## P4mm BaTiO3(100), distorted by relaxation, on P-6m2 WC(10-10)
r2SCAN+rVV10 results
remark: this method missed its lab check
ion-clamped dielectric constant of the film's bulk crystal perpendicular to the film plane: 5.81